[r²SCAN+rVV10//rev-vdW-DF2] tmeda adsorbed on Ni/Si-terminated NiSi(111), tmeda: tetramethylethylenediamine (remark: the same calculation in rev-vdW-DF2 missed its lab check): adsorbate binding energy (negative = attractive) = -1.97 eV, E_f [CH₄(g)/NH₃(g)/H₂(g) reference] = 4.51 eV